Task: estimate the r2SCAN meta-GGA result for the Li_i–Cu_Ga center in AsGa (charge -1).
Answer: As Bader charge averaged over 3 atoms located 2.3 Å from the center of the defect -0.68 e, Ga Bader charge averaged over 3 atoms located 3.3 Å from the center of the defect 0.57 e, Bader atomic charge at a single As site (distance to defect centre: 3.5 Å) -0.60 e, As Bader charge averaged over 3 atoms located 3.8 Å from the center of the defect -0.74 e, Bader atomic charge at a single Ga site (distance to defect centre: 4.1 Å) 0.66 e and Ga Bader charge averaged over 3 atoms located 4.9 Å from the center of the defect 0.66 e

Q: What does ωB97M-V//r²SCAN+rVV10 give for the reaction Si* + 2 BBr3(g) → [2 B in Si's place, with 2 Br adsorbed]* + SiBr4(g) at a top Si atom (originally bonded to 4 O) on amorphous SiO2 with 1.4 free OH per nm² (1.45 nm² cell) (remark: not checked against measurements; a state may be metastable; another Si also takes a fifth neighbour, which the equation doesn't show; one patch of a glass that a learned potential made; the site is in a strained three-membered ring; the surface is metastable, as it has a lower form)?
A: The reaction energy for the conversion step is -3.51 eV.

Q: What does optB88-vdW on rev-vdW-DF2 geometries give for an ordered monolayer of the phosphonic acid C12H27O3P (R-PO(OH)2 → RPO3H* + ½ H2, R = dodecyl) on bare (0001)-oriented titanium surface (remark: not checked against measurements; r2SCAN+rVV10's magnetism here may be an artefact; a small difference, which magnifies errors; at one density or more, without spin, though the layer may be magnetic; at one density or more, a packing that reacted further is lower, so the layer may not last)?
A: The incremental reaction energy per added molecule (3.85 → 4.49 nm⁻², negative if exothermic) is -5.9 eV.

Q: What does rev-vdW-DF2 give for Al(CH3)2* → Al(CH3)* + CH3* on D0₂₃ ZrAl3(110) (Al-terminated)?
A: The d(Al–C) at the transition state for the bond being cleaved is 2.52 Å, the absolute value of the transition-state imaginary frequency, frozen slab is 51 1/cm, the net adsorbate charge at the transition state from Bader analysis is -0.65 e and the ΔE_ZPE‡ for the forward reaction is -0.01 eV.

Task: estimate the ωB97M-V/SMD//B3LYP-D4 result for Si–O bond cleavage in Si(OSiH3)2F-OSiH3 (a cluster model of SiO2) by H2SO4 in aqueous solution (3 further explicit waters, etchant at 1 mol/L, its parts already together, associative path) (remark: this method missed its lab check).
Answer: electronic energy change on forming the second intermediate (an adduct) from the isolated reactants 7.9 kJ/mol

Task: estimate the rev-vdW-DF2 result for the reaction Co(tmeda)Cl2* → Co(CH3N(CH2)CH2CH2N(CH3)CH3)Cl2* + H* on Co/Si-terminated CoSi(100) precovered with 14.1 Si per nm² (1.56 nm² cell, tmeda: tetramethylethylenediamine) (remark: this method missed its lab check on clean surfaces' barriers; the surface itself rearranges; an adsorbed state may be short-lived).
Answer: E_TS − E_IS, with the adsorbed reactant as initial state 1.72 eV

Q: What does r²SCAN+rVV10 give for perovskite BaZrO3 with 2 Er substituting for Zr and 1 O vacancy per 8 formula units (lowest arrangement found, stress-free, space group Pmm2) (remark: not checked against measurements; 4f levels left out)?
A: The normalised weight w_O at the valence band edge is 0.89, the normalised weight w_Er at the valence band edge is 0.09, the Er contribution to the conduction band minimum is 0.62, the O contribution to the conduction band minimum is 0.20 and the Ba contribution to the conduction band minimum is 0.15.

Q: What does G0W0@ωB97X-D3(BJ)//ωB97X-D3(BJ) give for gaseous IrO2Cl2 (name: dichlorodioxoiridium) (remark: not checked against measurements)?
A: The BE of occupied level 7 (levels counted from the highest, degeneracies grouped) is 12.9 eV, the BE of occupied level 8 (levels counted from the highest, degeneracies grouped) is 13.2 eV, the BE of occupied level 9 (levels counted from the highest, degeneracies grouped) is 13.4 eV, the BE of occupied level 10 (levels counted from the highest, degeneracies grouped) is 13.5 eV, the BE of occupied level 11 (levels counted from the highest, degeneracies grouped) is 13.9 eV and the BE of occupied level 12 (levels counted from the highest, degeneracies grouped) is 14.9 eV.